DFT results

Crystal	Space group	System	Theory	Average volume per atom [Å^3/atom]
ordered Mg0.5Zn0.5O	P-4m2, No. 115	P = 8 GPa	PBEsol	11.2